First-principles data

* Al in place of one Ti atom 4.2 Å below the Al-terminated γ-TiAl(110) surface, hkl relative to the axes of the 4-atom unit cell: r²SCAN+rVV10 on rescaled rev-vdW-DF2 geometries (remark: the same calculation in rev-vdW-DF2 missed its lab check on pure metals; the slab may have a lower magnetic state) substitutional formation energy E_form (Al supplied by solid aluminum, Ti removed to solid titanium) 0.12 eV
* substitutional F at a lattice site 2.2 Å below the stepped Ir(211) surface: BEEF-vdW on rescaled rev-vdW-DF2 geometries (remark: the same calculation in rev-vdW-DF2 missed its lab check on pure metals) substitution energy of F for Ir (F referenced to gas-phase HF minus ½ H2, Ir to solid Ir) 3.68 eV, impurity segregation energy, E(this site) − E(same site type 4.6 Å deep) -0.66 eV
* Ti_Ta in a-TaN, average over sites: RPBE on r²SCAN geometries (remark: not checked against measurements; a learned potential made the glass) substitutional energy with respect to bulk titanium and bulk tantalum -1.13 eV
* substitutional Ag at a site 3.6 Å below the Cu(100) surface: r²SCAN+rVV10 on rescaled rev-vdW-DF2 geometries (remark: the same calculation in rev-vdW-DF2 missed its lab check on pure metals) substitutional formation energy E_form (Ag supplied by solid silver, Cu removed to solid copper) 0.52 eV, impurity segregation energy, E(this site) − E(same site type 5.4 Å deep) 0.00 eV